Simulation summary

Within r²SCAN with half a core hole, an O atom (neighbours In at 2.13 Å (which has 5 O), In at 2.15 Å (6 O), In at 2.51 Å (6 O), In at 2.54 Å (6 O); 1.97 Å from the defect) at an O vacancy (charge +2; the missing O was bonded to 4 In; nearest metals In at 2.0 Å, In at 2.4 Å, In at 2.5 Å, In at 2.7 Å and In at 3.2 Å) in amorphous In2O3 (1 eV broadening, energy scale calibrated to ZnO's measured peak) (remark: not checked against measurements; a learned potential made the glass; includes a lasting rearrangement of the glass) is found to have an O K-edge absorption cross section at the 1st of 2 peaks of 1.56 Mb and an O K-edge absorption cross section at the 2nd of 2 peaks of 0.86 Mb.

Within PBE0-D3(BJ), gaseous ZrEt4 is found to have a Zr-C bond length (central atom to ligand) of 2.226 Å, an IAO partial charge of the central Zr atom of 1.46 e and a q(Zr) of the central atom from Bader analysis of 2.18 e.

Within r²SCAN + a Boltzmann size-effect model, cubic intermetallic Li2AgAl (F-43m) ((110) top surface, current along [1-10], single crystal with fully diffuse surfaces) (remark: not checked against measurements; its bulk resistivity comes from a calculation that missed its lab check) is found to have a line resistivity at 295 K (5 nm CD, aspect ratio 1) of 25.0 μΩ·cm, a line resistivity at 295 K (10 nm CD, aspect ratio 1) of 15.5 μΩ·cm and a line resistivity at 295 K (20 nm CD, aspect ratio 1) of 10.8 μΩ·cm.

The reaction N-H* + AlMe2(OiPr) → N-AlMe2* + iPrOH (first ligand exchange) on β-Si3N4(0001) slab with 6.0 NH2 and 6.0 NH surface sites per nm² (1.50 nm² cell) was studied in HSE06-D3(BJ)//r²SCAN+rVV10 (remark: not checked against measurements), where its adsorption energy prior to reaction (negative values indicate binding) equals -1.89 eV, its energy of the separated products relative to the separated reactants equals 0.08 eV, its energy of reaction ΔEr at the most favourable site studied (reactants and products both separated) equals -0.35 eV, its energy change on going from infinitely separated reactants to surface-bound products, before any desorb equals -1.11 eV and its gaseous product desorption energy equals 1.19 eV.

The reaction [CH3O3S]* + HfCl4 → Cl* + [CH3O3S]HfCl3* at a full inhibitor layer of methanesulfonic acid (bound by MeSO3H → CH3SO3* + ½ H2; 5.7 per nm²) on bare Ru(0001) surface (1.57 nm² cell) was studied in rev-vdW-DF2//r²SCAN+rVV10 (remark: not checked against measurements; the top may be a constrained point on the way into the layer), where its ΔETS (vs. separated reactants) equals -0.04 eV.

wurtzite GaN alloyed with Gd at 16.7% of the cation sites ((0001) film at -1% biaxial strain, one quasi-random Ga40Gd8N48 cell) was studied in r²SCAN+rVV10 (remark: not checked against measurements), where its kt^2 equals 2.8 %.

Within PBEsol on r²SCAN+rVV10 geometries, a rutile TiO2 supercell (16 formula units) with 1 Mg substituting for Ti and 2 F for O (lowest arrangement found, stress-free, space group C2/m, the ideal rutile cell's axes a ≤ b) (remark: not checked against measurements) is found to have an average Born effective charge of Ti along the a axis of 5.91 e, a mean Born effective charge Z*bb of Ti of 5.91 e, a mean titanium Born dynamical charge along c of 7.37 e, an average Born effective charge of Mg along the a axis of 2.52 e, a mean Born effective charge Z*bb of Mg of 2.52 e and a mean magnesium Born dynamical charge along c of 2.53 e.

Within r²SCAN, an In atom (bonded to 6 O; to 5 O without the defect; 2.75 Å from the defect) at interstitial H (charge +1; as a hydroxyl; nearest metals In at 2.6 Å, In at 2.8 Å, In at 2.8 Å, In at 3.0 Å and Ga at 3.1 Å) in amorphous In-Ga-Zn oxide (In:Ga:Zn = 2:1:1) (remark: not checked against measurements; a learned potential made the glass; without the cell's charged background, about 0.2 eV higher per unit of positive charge; with the core hole its sign may differ) is found to have an In 1s binding energy shift in the initial-state approximation, relative to the In mean in the pristine film of 0.54 eV and a defect-induced initial-state shift in the In 1s binding energy of the same atom of 0.25 eV.